DFT results

1. clean W(110) surface, reaction Hf(NMe2)4 → C8H23HfN4* + H* (by C-H scission; Hf(NMe2)4 = tetrakis(dimethylamido)hafnium) at a full inhibitor layer of 3-hexyne (bound by hexyne → C6H9* + ½ H2; 3.4 per nm²), surface cell area 1.48 nm²: r2SCAN+rVV10 (remark: an unconfirmed saddle) interatomic distance between the reacting carbon and hydrogen atoms at the transition state 1.83 angstrom, interatomic distance between the reacting hydrogen and tungsten atoms at the transition state 1.94 angstrom, interatomic distance between the reacting carbon and tungsten atoms at the transition state 3.63 angstrom
2. clean Ru(0001) surface, reaction Hf(NMe2)4 → C8H23HfN4* + H* (by C-H scission; Hf(NMe2)4 = tetrakis(dimethylamido)hafnium) at a full inhibitor layer of acetylacetone (enol) (bound by Hacac → C5H7O2* + ½ H2; 2.5 per nm²), surface cell area 1.57 nm²: r2SCAN+rVV10 (remark: the inhibitors move aside, over an unknown barrier) interatomic distance between the reacting carbon and hydrogen atoms at the transition state 1.41 angstrom, interatomic distance between the reacting hydrogen and ruthenium atoms at the transition state 1.86 angstrom, interatomic distance between the reacting carbon and ruthenium atoms at the transition state 2.97 angstrom
3. clean Mo(110) surface, reaction Hf(NMe2)4 → C8H23HfN4* + H* (by C-H scission; Hf(NMe2)4 = tetrakis(dimethylamido)hafnium) at a full inhibitor layer of (dimethylamino)trimethylsilane (bound by SiMe3(NMe2) → SiC5H14N* + ½ H2; 2.0 per nm²), surface cell area 1.54 nm²: r2SCAN+rVV10 (remark: an unconfirmed saddle; the inhibitors move aside, over an unknown barrier) interatomic distance between the reacting carbon and hydrogen atoms at the transition state 1.59 angstrom, interatomic distance between the reacting hydrogen and molybdenum atoms at the transition state 1.86 angstrom, interatomic distance between the reacting carbon and molybdenum atoms at the transition state 2.30 angstrom
4. clean Cu(111) surface, reaction Hf(NMe2)4 → C8H23HfN4* + H* (by C-H scission; Hf(NMe2)4 = tetrakis(dimethylamido)hafnium) at a full inhibitor layer of pivalic acid (bound by tBuCOOH → C5H9O2* + ½ H2; 3.4 per nm²), surface cell area 1.48 nm²: r2SCAN+rVV10 (remark: the inhibitors move aside, over an unknown barrier) interatomic distance between the reacting carbon and hydrogen atoms at the transition state 1.83 angstrom, interatomic distance between the reacting hydrogen and copper atoms at the transition state 1.81 angstrom, interatomic distance between the reacting carbon and copper atoms at the transition state 2.91 angstrom